crystal; symmetry; system; method; remark; result
hafnium nitride; Fm3̄m, no. 225; solute Ti atoms, chemical potentials bounded by the elemental phases or spontaneous vacancy formation, competing compounds not considered; PBEsol on r2SCAN geometries; the same calculation in r2SCAN missed its lab check; "equilibrium activation energy of diffusion by Hf vacancies, from its most stable site (Hf-rich) 6.20 eV; equilibrium activation energy of diffusion by Hf vacancies, from its most stable site (N-rich) 4.30 eV"
amorphous Ga-Zn oxide (Ga:Zn = 2:1); -; "O atom (neighbours Ga at 1.83 Å (which has 5 O), Ga at 1.83 Å (3 O), Zn at 1.97 Å (3 O); 2.46 Å from the defect) at an O vacancy holding two H (charge +1; as two H on metals; the missing O was bonded to 2 Ga and 1 Zn; nearest metals Zn at 1.8 Å, Ga at 1.9 Å, Ga at 2.2 Å, Ga at 3.0 Å and Ga at 3.3 Å)"; HSE06 on r2SCAN geometries; "a learned potential made the glass; the structure isn't a minimum in HSE06; this form is never the stable one in HSE06"; "net s spin on the atom (in its PAW sphere) 0.004 electrons; net p spin on the atom (in its PAW sphere) 0.042 electrons"
clean (100) surface of silicon with p(2×2) ordering of buckled dimers; -; intact adsorbed N2O, coverage = 0.85/nm2; r2SCAN on r2SCAN+rVV10 geometries; at best metastable, as a reacted form is lower; shift of the vacuum level by the adsorbate (relative to the adsorbate-free surface) 0.71 eV
reaction Ru(dmpd)* → Ru(CH3C(CH)CHC(CH2)CH3)* + H* on Ru(10-15); -; dmpd: 2,4-dimethylpentadienyl; r2SCAN+rVV10//rev-vdW-DF2; the same calculation in rev-vdW-DF2 missed its lab check; activation barrier from the adsorbed reactant 0.87 eV
wurtzite GaN with La on 16.7% of the cation sites; -; (0001) film at +1% biaxial strain, one quasi-random Ga40La8N48 cell; PBEsol; the same calculation in r2SCAN+rVV10 missed its lab check; "optical permittivity perpendicular to c 6.89; optical permittivity along c 6.92"
hydroxylated α-Al₂O₃(0001) surface with 15.3 bridging OH groups per nm²; -; "N atom (bonded to 2 C and Zr; accepting an H bond from O; one of 3 alike) of intact adsorbed Zr(NMe2)4, coverage = 0.73/nm2"; HSE06 ΔSCF on r2SCAN+rVV10 geometries; not checked against measurements; core-level N 1s binding-energy shift (relative to N bonded to 2 C and Zr in gaseous Zr(NMe2)4) -0.91 eV
C₂H₆* → C₂H₅* + H* on Cu(111); -; -; RPBE//rev-vdW-DF2; the reactant is unbound in this method, so this means little; activation barrier from the adsorbed reactant 1.77 eV
5-layer stack of BN in Ab Bc Cb Ba Ac stacking; -; stacking listed bottom to top, anions in uppercase; LDA; "not checked against measurements; the LDA lacks long-range dispersion"; interlayer binding energy (per interface) 10.22 meV/Å²
rock-salt MgO; -; (111) film clamped to the lattice of NbN, space group R-3m, pseudocubic axes a ≤ b ≤ c; LDA; not checked against measurements; "lattice constant a 4.269 Å; lattice constant b 4.269 Å; lattice constant c 4.269 Å; volume per formula unit 19.40 Å³; largest deviation of a cell angle from 90° 2.4 degrees"
NH₃⁺ + Ni(CO)₂ + 2e⁻ fragmentation channel of gas-phase Ni(CO)₂(NH₃) under electron impact; -; -; r2SCAN-D4//ωB97X-D3(BJ); not checked against measurements; thermochemical threshold energy at 0 K 11.04 eV
anatase-phase TiO₂ in which 1 La and 1 V replace Ti atoms in a cell of 8 formula units; -; stress-free P1 structure, lowest-energy arrangement identified, parent anatase axes, a ≤ b; PBEsol; "not checked against measurements; functionals give different space groups; includes local shifts around the defects"; "mean polar displacement of Ti along a 0.062 Å; mean polar displacement of Ti along b 0.005 Å; mean polar displacement of Ti along c 0.056 Å"
4H-silicon carbide; P6₃mc, no. 186; H in an interstitial position, net spin moment: 1 μB for charge 0, 0 μB for charge -1, metastable defect configuration for charge -1; HSE06 + one-dimensional multiphonon theory; "one charge is never the lowest (negative U); such values missed their lab check badly, and real capture can be far faster"; "direct multiphonon capture cross-section at 300 K (electron capture at charge 0) 1.1e-18 cm²; direct multiphonon capture cross-section at 150 K (electron capture at charge 0) 8.9e-19 cm²; direct multiphonon capture cross-section at 450 K (electron capture at charge 0) 2.4e-18 cm²; direct multiphonon capture coefficient at 300 K (electron capture at charge 0) 2.3e-11 cm³/s; activation energy of the capture cross-section near 300 K (electron capture at charge 0) 0.03 eV"
gas-phase dissociative electron attachment e⁻ + ZrCl(OEt) → Zr(OEt)⁻ + Cl; -; -; PBE0-D3(BJ)//ωB97X-D3(BJ); "not checked against measurements; a ground state's spin is unsure"; thermochemical threshold energy at 0 K 4.80 eV
bare (100) face of TiN; -; "reaction Ru(chd)(CO)3 → Ru(chd)(CO)2* + CO* (Ru(chd)(CO)3 = tricarbonyl(1,3-cyclohexadiene)ruthenium) at a full inhibitor layer of acetic acid (bound by AcOH → C2H3O2* + ½ H2; 5.6 per nm²), simulation cell cross-section 1.78 nm²"; optB88-vdW//r2SCAN+rVV10; "not checked against measurements; from a constrained structure, not a true saddle; its electronic state is in doubt"; activation barrier (from the adsorbed state) 3.63 eV
gas-phase dissociation WPhCl5 → WCl5 + Ph; -; -; ωB97M-V//ωB97X-D3(BJ); not checked against measurements; bond dissociation energy at 0 K 1.26 eV
cyclo[CH(SiH3)CHCHCHCH] adsorbed on Si/Ti-terminated C54-TiSi2(131) (axes a < b < c); -; -; r2SCAN+rVV10//rev-vdW-DF2; the same calculation in rev-vdW-DF2 missed its lab check on binding energies; "harmonic free energy of adsorption at 10 Pa (200 °C) -1.03 eV; harmonic free energy of adsorption at 10 Pa (300 °C) -0.72 eV; harmonic free energy of adsorption at 10 Pa (400 °C) -0.41 eV"